At the HSE12s level, Mo6IrAl (Pm-3) (remark: doubtful) shows an electronic density of states near the Fermi level (within about 0.2 eV) of 0.635 states/eV per atom.

At the MS-PBEl level, TaMo7 (No. 139) shows an electronic density of states near the Fermi level (within about 0.2 eV) of 0.520 states/eV per atom.

According to r2SCAN meta-GGA, W3Al2 (P4/mbm) has an electronic density of states near the Fermi level (within about 0.2 eV) of 0.620 states/eV per atom.

According to HSE06 hybrid DFT, In5N4P (R3m) (-1.5% uniaxial strain along [0001]) has an electronic density of states near the Fermi level (within about 0.2 eV) of 0.059 states/eV per atom, an E_strain of 2.280 meV per atom and a uniaxial stress (+ tensile, − compressive) of -2.803 GPa.

At the GGA-PBEsol level, WGeSi (P4/mmm) shows an electronic density of states near the Fermi level (within about 0.2 eV) of 0.188 states/eV per atom, a shear modulus (VRH average) of 170.1 GPa, a VRH Young's modulus of 402.2 GPa, an elastic stiffness coefficient c11 of 388.3 GPa, an elastic stiffness coefficient c12 of 132.2 GPa and an elastic stiffness coefficient c13 of 99.83 GPa.

According to TASK, rock-salt gallium(III) phosphide has an electronic density of states near the Fermi level (within about 0.2 eV) of 0.478 states/eV per atom and an average Fermi velocity of 8.052 10⁵ m/s.

At the DFT-LDA level, ScRu2GeP (I4mm) shows an electronic density of states near the Fermi level (within about 0.2 eV) of 0.350 states/eV per atom.

At the HSE06 hybrid DFT level, Cu5Ga (No. 65) ((001) plane strained biaxially by -1%) shows an electronic density of states near the Fermi level (within about 0.2 eV) of 0.230 states/eV per atom, an E_strain of 1.055 meV per atom and an avg. in-plane stress (+ = tension) of -1.128 GPa.